When InIr2Ta (I4/mmm) is calculated with r2SCAN meta-GGA (remark: doubtful), the Drude plasma energy (mean over directions) is 2.976 eV, the Drude plasma energy (in the basal plane) is 1.990 eV, the resistivity times mean free path, ρλ (mean over directions) is 34.65 10⁻¹⁶ Ω m² and the resistivity times mean free path, ρλ (in the basal plane) is 62.63 10⁻¹⁶ Ω m². We ran PET-OMat-S (machine-learned potential) on Ga4NP2As (P-4m2) and found that its volume is 19 Å³ per atom. We ran DFT (PBEsol) on barium hexafluoroplumbate (BaPbF6) (R-3m) and found that its lowest optical phonon at the zone centre (negative if imaginary) is -53.74 cm⁻¹, its mean electronic relative permittivity is 2.701, its long-wavelength refractive index (mean over directions) is 1.643 and its birefringence (extraordinary less ordinary index) is 0.071. When moncheite (platinum ditelluride) (+1% uniaxial strain parallel to [11-20]) is calculated with DFT-LDA, the density of states within about 0.2 eV of the Fermi level is 0.425 states/eV per atom, the mean Fermi velocity is 6.011 10⁵ m/s, the energy relative to the unstrained cell is 0.699 meV/atom and the uniaxial stress, positive in tension is 1.034 GPa.